We ran optB88-vdW on a sheet of Ta2W2MoS10 (No. 8) (2 layers) (remark: doubtful) and found that its work function is 5.7 eV. We ran MS-B86bl on the (010) Mg2Cd3S2Se3 surface (No. 8) (8.4 Å film) and found that its electron affinity is 3.6 eV. We ran HSE06 on a neutral Ti vacancy defect in WTiO4 (No. 4) (24-atom cell, from the pure elements) (remark: doubtful: it includes the strain energy of another functional's geometry) and found that its formation energy is 4.4 eV. We ran HSE06 on CaPtAl3 (No. 42) and found that its volume is 20 Å³/atom. When Nb5B2As (No. 69) is calculated with r²SCAN, the lattice constant a is 8.861 Å, the lattice constant b is 8.861 Å and the lattice constant c is 11.65 Å. We ran r2SCAN+SOC on In incorporated on the Ir sublattice in L12 TaIr3 (No. 221) (1 in 24) and found that its substitution energy is 1.9 eV. When Ca incorporated on the vanadium sublattice in A15 V3Ge (1 in 24) is calculated with PBEsol, the substitution energy is 3.2 eV. We ran r2SCAN+SOC on the (110) Bi3Te2Se2 surface (No. 12) (12.5 Å film) (remark: doubtful: it includes the strain energy of another functional's geometry) and found that its surface energy is 0.3 J/m2.